Simulation summary

Ba₂In₂O₅ in No. 46 was studied in MACE-MPA-0 (machine-learned potential), where its energy of formation equals -2.19 eV/atom.
Within DFT-PBEsol, Sn₅GeSi₁₀ in No. 3 is found to have an energy of formation of 0.12 eV/atom.
Within r2SCAN+rVV10, InPbSe in No. 166 is found to have a density of states within about 0.2 eV of the Fermi level of 0.397 states/eV per atom.
ω-Mo was studied in DFT-PBEsol (remark: doubtful: it includes the strain energy of another functional's geometry), where its energy relative to the bcc structure equals 420.5 meV/atom.